formula; case; method; remark; Bader effective charge of that O [e]
interstitial O in a-InGaZnO4 at a reduced density of 5.24 g/cm³; defect charge -1, two Zn–O bonds of 1.97 and 2.01 Å and one In–O bond of 2.22 Å; DFT-r2SCAN; a learned potential made the glass; -0.92